DyMoO4Br (P-1) by r²SCAN -> formation energy -2.65 eV/atom
Tm4PbPo4 (C2/m) by r²SCAN+rVV10 -> formation energy -1.15 eV/atom
Mn2HfTiO6 (R3) by r²SCAN+U -> formation energy -2.95 eV/atom
RbTlAu2S2 (Amm2) by r²SCAN+rVV10 -> formation energy -0.56 eV/atom
K2Hg3Br8 (C2/m) by r²SCAN+rVV10 -> formation energy -0.96 eV/atom
Mn5(PO4)2(P2O7)2 (P2_1/c) by r²SCAN+U -> formation energy -2.32 eV/atom
Y2HfRh2 (P4/mbm) by r²SCAN -> formation energy -0.69 eV/atom
Li3IrF7 (Cm) by r²SCAN -> formation energy -2.47 eV/atom
Ca2Pd2Pt (C2/c) by r²SCAN -> formation energy -0.76 eV/atom
Sc2Ir6P (Fm-3m) by r²SCAN -> formation energy -0.75 eV/atom
K3H2At3 (P-1) by r²SCAN+rVV10 -> formation energy -1.08 eV/atom
CsRb2TiF7 (P4/mbm) by r²SCAN -> formation energy -3.42 eV/atom
Sc2MnSi (Amm2) by r²SCAN -> formation energy -0.48 eV/atom
C13H17NO3 (Cc) by r²SCAN+rVV10 -> formation energy -0.26 eV/atom
SrAgZn (Pnma) by r²SCAN -> formation energy -0.26 eV/atom
NpZrO3 (Pmc2_1) by r²SCAN+U -> formation energy -3.37 eV/atom
La2IrCu3Ga4 (P-4m2) by r²SCAN -> formation energy -0.55 eV/atom
AsN (C2/m) by r²SCAN+rVV10 -> formation energy 0.00 eV/atom
Sc3Pd4In4 (Immm) by r²SCAN -> formation energy -0.69 eV/atom
BaIr6Al12 (R-3m) by r²SCAN -> formation energy -0.81 eV/atom
SrPd4Si12 (Im-3) by r²SCAN -> formation energy -0.16 eV/atom
RaSrEuSbO6 (C2/c) by r²SCAN -> formation energy -2.68 eV/atom
MnAu2Zn2 (C2/m) by r²SCAN -> formation energy -0.23 eV/atom
Cs2LaPu3O12 (C2/m) by r²SCAN -> formation energy -2.74 eV/atom
TaW2Fe9 (R-3m) by r²SCAN -> formation energy 0.17 eV/atom
Tl2NiAsF6 (P-1) by r²SCAN+U -> formation energy -1.92 eV/atom
LiIrPt2 (Cmmm) by r²SCAN -> formation energy -0.41 eV/atom
PuBe4H12 (Im-3) by r²SCAN -> formation energy -0.14 eV/atom
Cs2Mg3S4 (Ibam) by r²SCAN+rVV10 -> formation energy -1.64 eV/atom
Cu8O8(NO3) (Fmm2) by r²SCAN -> formation energy -0.61 eV/atom
Pb2OsO5 (Immm) by r²SCAN -> formation energy -1.22 eV/atom
Ag5BrCl5 (C2/m) by r²SCAN -> formation energy -0.59 eV/atom